Calculated properties

Q: What does DD-RSH-CAM give for the Al interstitial in t-ZrO$_2$ (remark: a lower state may be missing; a further charge may be stable; this method missed its lab check)?
A: The highest stable charge is 3 e and the lowest stable charge is 0.00 e.

Task: estimate the DFT-LDA result for cerium-doped Hf$_{0.5}$Zr$_{0.5}$O$_2$ in the polar Pca2_1 phase, Ce on 9.38% of cation sites (zero stress, single Zr$_{15}$Hf$_{14}$Ce$_3$O$_{64}$ SQS, single domain, axis 1 ∥ long axis, axis 3 ∥ P (fluorite reference)) (remark: not checked against measurements).
Answer: piezoelectric constant d33 -3.6 pm/V, piezoelectric constant d31 -0.4 pm/V, piezoelectric constant d32 -2.0 pm/V, piezoelectric constant d15 -1.0 pm/V, piezoelectric constant d24 9.0 pm/V and piezoelectric constant d33,f of a clamped film (along c) -4.56 pm/V

Q: What does r²SCAN give for Li diffusion by exchange with a vacancy in NiAl (Pm-3m) (substitutional on the Al site, paired with V_Al)?
A: The Bader charge of Li (at the transition state) is 0.84 e, the magnetic moment of Li (at the transition state) is 0.0 μB, the relaxation volume (at the transition state) is -1.3 Å³, the shortest Li-Ni distance (at the transition state) is 2.48 Å and the shortest Li-Al distance (at the transition state) is 2.77 Å.

Q: What does ωB97M-V/SMD//B3LYP-D4 give for the breaking of the Ge-O bond of GeH$_3$-OH with H$_3$PO$_4$ as the aqueous etchant (3 additional explicit water molecules, 1 M etchant, associative mechanism) (remark: this method missed its lab check)?
A: The Gibbs energy barrier at 25 °C (largest rise from the reactants or any minimum reached first) is 54.1 kJ/mol, the log10 of the Eyring rate per bond in s⁻¹ (25 °C, 1 mol/L of etchant) is 3.3 and the log10 of the second-order Eyring rate constant per bond in L mol⁻¹ s⁻¹ (25 °C, dilute limit) is 3.3.

Q: What does RPBE on r2SCAN+rVV10 geometries give for one Rh atom on free-standing monolayer h-BN with a single B vacancy, at 6% biaxial tension (remark: the same calculation in r2SCAN+rVV10 missed its lab check)?
A: The binding energy (at its deepest site, against the free atom, positive if bound) is 7.94 eV, the energy relative to the free atom (at the transition state for passing through) is -6.73 eV, the energy relative to an adatom on the pristine sheet (at its deepest site) is -6.88 eV and the energy relative to an adatom on the pristine sheet (at the transition state for passing through) is -5.68 eV.

Q: What does PBEsol + dilute-defect thermodynamics give for Re on Al's site in Re2Al (I4/mmm) (remark: not checked against measurements)?
A: The effective (Arrhenius) formation energy at 300 °C (stoichiometric crystal) is 1.41 eV, the effective (Arrhenius) formation energy at 300 °C (0.2 at.% excess Al) is 2.82 eV and the effective (Arrhenius) formation energy at 300 °C (0.2 at.% excess Re) is 0.00 eV.

Q: What does r²SCAN give for an In atom (bonded to 6 O; 3.88 Å from the defect) at an O vacancy holding one H (charge +1; as H on metal; the missing O was bonded to 2 In and 1 Ga; nearest metals In at 2.0 Å, In at 2.1 Å, Ga at 2.8 Å, In at 3.1 Å and Ga at 3.2 Å) in non-crystalline In-Ga oxide of metal composition In:Ga = 2:1 (remark: such values missed their lab check, which had only other elements; a learned potential made the glass; includes a lasting rearrangement of the glass)?
A: The quadrupole coupling C_Q of ¹¹⁵In is -369 MHz and the field-gradient asymmetry η is 0.45.

Task: estimate the r2SCAN on r2SCAN+rVV10 geometries result for a Cl atom (bonded to Mo, and to 2 Co of the surface; one of 2 alike) of intact adsorbed MoCl5 on adsorbate-free Co(0001) (coverage = 1.19/nm2) (remark: at best metastable, as a reacted form is lower).
Answer: Bader charge of Cl (ground state) -0.55 e, Bader charge of Cl (with the core hole, counting its charge) -0.04 e, adsorbate's gain of Bader electrons with the core hole (which overstates the charge transfer) 0.64 and range of the initial-state Cl 2p3/2 shifts over the like atoms (highest less lowest) 0.06 eV

Task: estimate the DFT-LDA result for wurtzite GaN with 25% Be and 25% Sn on the cation sublattice (fully relaxed, single Ga$_{24}$Be$_{12}$Sn$_{12}$N$_{48}$ SQS) (remark: not checked against measurements).
Answer: static permittivity perpendicular to c (at fixed strain) 12.10 and static permittivity along c (at fixed strain) 13.09

Q: What does B2GP-PLYP-D3(BJ)//ωB97X-D3(BJ) give for vapor-phase GeF(NH$_2$) splitting into neutral GeF and NH$_2$ fragments (remark: not checked against measurements)?
A: The bond dissociation energy at 0 K is 3.87 eV.

Q: What does ωB97X-D3(BJ) give for gaseous IrCp(SMe2)⁺ (doublet, cation of: (cyclopentadienyl)(dimethyl sulfide)iridium)?
A: The shortest Ir-C distance (center to ligand) is 2.082 Å, the longest Ir-C distance (center to ligand) is 2.248 Å, the Ir-S distance is 2.286 Å and the Cp-Ir-S angle is 144 degrees.

Task: estimate the HSE06 on r2SCAN geometries result for an O atom (bonded to 2 Ga and 1 Zn; 3.28 Å from the defect) at an O vacancy (charge +2; the missing O was bonded to 2 Ga and 1 Zn; nearest metals Zn at 2.2 Å, Ga at 2.3 Å, Ga at 2.3 Å, Ga at 3.0 Å and Ga at 3.2 Å) in amorphous In-Ga-Zn oxide (In:Ga:Zn = 1:2:1) (remark: such values missed their lab check; a learned potential made the glass).
Answer: quadrupole coupling C_Q of ¹⁷O 5.22 MHz